According to DFT (LDA), CdMgSSe [R3m] has a volume of 25 Å³ per atom.
According to PET-MAD-S 1.6 (machine-learned potential), Ca<sub>3</sub>NBi [P6<sub>3</sub>/mmc] has a formation energy of -1.2 eV per atom.